Calculated properties

MgTe (space group No. 136), (1 0 0) face, 3.9 Å thin film
functional: r2SCAN meta-GGA
E_vac − E_CBM: 2.6 eV

ordered W0.2Mo0.8S0.8Se1.2 (space group No. 8), isolated sheet, 2-layer slab
functional: rVV10
remark: doubtful
E_vac − E_CBM: 4.5 eV